Cl diffusion along the Σ19 (116)[1-10] symmetric tilt grain boundary in bcc Mo / RPBE (remark: the same calculation in r2SCAN missed its lab check) / relative stability of substitutional Cl (energy above the lowest-energy Cl state there): 0.90 eV / energy of the Cl interstitial/interstitialcy relative to the lowest-energy Cl configuration there: 0.00 eV